Simulation summary

formula	space group	theory	G [GPa]	modulus of elasticity in tension [GPa]
TiClF₃	C2/m	r²SCAN+rVV10	19	47
YbMgAg	Pnma	r2SCAN meta-GGA	19	51
Sn9Si16O30S20	C2	r²SCAN+rVV10	17	43
SrRhC2	Amm2	r2SCAN meta-GGA	26	73